Hf2ZrVN4 (Pmmm) by MACE-MPA-0 (machine-learned potential) → compression modulus 250 GPa
hexagonal Mg1 Ru1 Sc1 (No. 189) by MACE-MPA-0 (machine-learned potential) (remark: without LO-TO splitting) → highest phonon wavenumber at q = 0 (without LO–TO splitting) 299 1/cm
orthorhombic Al1 Ru3 Ti2 (No. 65) by r²SCAN → volume 14.0 Å³ per atom
rhombohedral Mg1 Se5 Sn4 (No. 166), under biaxial strain of -0.5% in the (0001) plane by r²SCAN → lattice parameter a 4.164 angstrom, lattice constant c 51.84 angstrom, density 5.721 g cm⁻³, average nearest-neighbor distance ⟨dNN⟩ 2.936 angstrom, minimum first-shell distance around Sn 2.985 angstrom, first-shell Sn bond distance (max.) 3.030 angstrom
monoclinic Bi2 Ga1 In1 Mg4 N8 (No. 6) by r²SCAN → lowest q = 0 optical phonon frequency ν_opt (minus sign if imaginary) 75.89 1/cm
trigonal Ge2 O6 Zr1 (No. 162), +6.75% [11-20]/[0001] shear strain by GGA-PBEsol → low-frequency dielectric constant 27.0
orthorhombic Au5 Fe1 (No. 65), at the lattice parameters of PdAu5 by PET-OMat-S (machine-learned potential) (remark: without LO-TO splitting) → highest phonon wavenumber at q = 0 (without LO–TO splitting) 145 1/cm
rhombohedral calcium nitride bromide (No. 160) by evGW0@PBEsol → calculated minimum direct band gap 3.614 eV
BaGa2O4 (P21) by r²SCAN → density 5.121 g cm⁻³, average nearest-neighbor distance ⟨dNN⟩ 1.956 angstrom, lattice parameter a 5.387 angstrom, length of lattice vector b 9.259 angstrom, lattice constant c 8.869 angstrom, conventional-cell β 92.27 °
rhombohedral As2 Li4 Sr1 (No. 166), at the lattice parameters of Li4SrP2 by r2SCANh → calculated Eg 1.59 eV
monoclinic Mo3 W1 (No. 12) by HSE06 → DOS within ~0.4 eV of EF 0.425 states/eV per atom
orthorhombic La2 O5 Se1 (No. 39) by HSE06 → calculated minimum direct band gap 5.015 eV
monoclinic As1 P1 Sc2 Se8 (No. 5) by SevenNet-0+D3(BJ) (machine-learned potential) → volume 24.0 Å³ per atom
trigonal Hg1 Mg1 Te2 (No. 156) by r²SCAN (remark: without LO-TO splitting) → highest phonon wavenumber at q = 0 (without LO–TO splitting) 241 1/cm
tetragonal Nb2 Pd1 Ti3 (No. 123) by LDA (VWN) → DOS within ~0.4 eV of EF 1.238 states/eV per atom
Ga2Al2As3P (R3m) by r²SCAN → lowest q = 0 optical phonon frequency ν_opt (minus sign if imaginary) 58.35 1/cm, directionally averaged lattice thermal conductivity κL at 300 K 36.77 W/mK, lattice thermal conductivity κ⊥ (normal to c) at 300 K 42.41 W/mK, average lattice thermal conductivity of the isotopically pure crystal at 300 K 37.44 W/mK